monoclinic zirconium dioxide, Au(Zr) center, charge 0, spin 1/2, about C1 symmetry, nucleus: Zr with 7 O at 2.05 to 2.29 Å, 2.12 Å from the atom with the most spin by r²SCAN on HSE06 geometries (remark: this charge is never the stable one; the isotropic part is numerically unsure by about 3 MHz; the isotropic part lacks core polarization; in a test radical the isotropic part was over 25% off the all-electron value) => ⁹¹Zr Fermi contact term A_iso 11.2 MHz
ordered Hf0.5Zr0.5O2 (Pc), Al(Hf)–Ta(Hf), polar orthorhombic phase, Hf and Zr in alternate (001) planes, charge -1, spin 1/2, about C1 symmetry, nucleus: Zr with 7 O at 2.02 to 2.31 Å, 3.43 Å from the atom with the most spin by HSE06 (remark: hardly checked against measurements for such a metal; the isotropic part is numerically unsure by about 3 MHz; the isotropic part lacks core polarization) => ⁹¹Zr Fermi contact term A_iso -7.03 MHz